Simulation summary

| Compound | Case | Theory | Remark | Result |
|---|---|---|---|---|
| regular Ge-Ge bond near the nitrogen-incorporated GeO₂/Ge(001) interface | 1.1 Å into the Ge from interface 2, total charge 0, reaction: among the atoms of Ge-Ge + NH3, a step that breaks Ge-N, Ge-Ge and N-H and forms Ge-H, Ge-H, Ge-O and Ge-N | r2SCAN + transition-state theory with a kT/h prefactor | one path at one site in one model; a more direct path may be much lower; an end point may not be fully relaxed; more than one step, with one saddle converged; not checked against measurements | log10 of the zero-point-corrected reverse rate per second (at 125 °C) 1.7; log10 of the zero-point-corrected reverse rate per second (at 400 °C) 6.5 |
| SiO₂(101) (α-cristobalite, 4.9 single silanols/nm²) | band of the antisymmetric Si-O stretch of O bonded to two Si (one mode per cell) at the reacting site before the step O-SiMe3* + HfCl4 → O-HfCl3* + SiMe3Cl (earlier: SiMe3(NMe2) binds at O-H and loses NMe2 as HNMe2), computational cell 1.6 nm² in area | PBEsol | - | mean length of the stretching bonds 1.637 Å |
| monoclinic gallium(III) oxide | Al substituting for Ga next to Be substituting for Ga, Ga site (6 × O, 1.94–2.07 Å) + Ga site (4 × O, 1.84–1.87 Å), q = -1 | r²SCAN | such values missed their lab check, which had only other elements | initial-state Ga 2p binding-energy shift from the perfect crystal (mean over 2 atoms 2.6 Å from the defect's centre) -0.42 eV; initial-state Ga 2p binding-energy shift from the perfect crystal (one atom 2.7 Å from the defect's centre) -0.40 eV; initial-state Ga 2p binding-energy shift from the perfect crystal (one atom 4.0 Å from the defect's centre) -0.42 eV; initial-state Ga 2p binding-energy shift from the perfect crystal (one atom 4.1 Å from the defect's centre) -0.22 eV |
| Sn_Zr in a-Zr₄₁Si₁₁N₄₈ | avg. over sites | RPBE on r2SCAN geometries | not checked against measurements; a learned potential made the glass; some hops end in hardly any well; sites were chosen for an easy hop of the host's atom | barrier to hop into a neighbouring Zr vacancy 0.87 eV |